Simulation summary

We ran r2SCAN with HSE06 band edges on a nitrogen vacancy (VN) in 4H-AlN (P6_3mc) (site at 0 0 0.31, multiplicity 2, Wyckoff letter a) and found that its PL FWHM (300 K, hole capture, initial charge 0) is 0.62 eV. When an oxygen vacancy neighboring a lithium-on-beryllium substitution (VO–LiBe) in alpha-BeO is calculated with PBE0 (remark: Li_Be–v_O(-3) is lower with its parts further apart), the transition level ε(1-/3-) measured from the VBM is 9.45 eV. We ran HSE06 on an yttrium-on-hafnium substitution neighboring a tungsten-on-hafnium substitution (YHf–WHf) in baddeleyite-type HfO2 (remark: some electrons of W_Hf(-3) may be the host's own) and found that its binding energy E_b (isolated defects minus complex) for n-type limit, E_F = E_c is -0.46 eV. When a tellurium vacancy (VTe) in GaAgTeSe (Cc) is calculated with r2SCAN+rVV10 with HSE06 band edges, the unpaired electron number in the q = +2 state is 0.00, the unpaired electron number in the q = 0 state is 0.00, the unpaired electron number in the q = -1 state is 1 and the unpaired electron number in the q = -2 state is 0.00.